Calculated properties

Compound & System & Method & Remark & A_iso(⁶⁹Ga) [MHz] & b(⁶⁹Ga) (axial hf term, A∥ = a + 2b) [MHz] \\
\hline
monoclinic gallium oxide & Li–Sn defect pair (Li_Ga–Sn_Ga), charge +1, spin 1, on the Ga site with 4 O at a mean 1.84 Å and the Ga site with 6 O at a mean 2.00 Å, about Cs symmetry, nucleus: Ga with 4 O at 1.82 to 1.86 Å, 3.31 Å from the atom with the most spin, mean of 2 alike & PBEsol on HSE06 geometries & the isotropic part lacks core polarization & -9.80 & 0.35 \\